{"compound": "orthorhombic AlIn2N6Sc3", "space_group": "Amm2", "system": "Pb-on-In substitution (Pb_In) (site 2 of 2), doped with 8.33% lead", "method": "HSE06", "calculated largest spacing between adjacent energy levels near the Fermi level [eV]": 1.957, "calculated E_LUMO − E_HOMO [eV]": 0.000}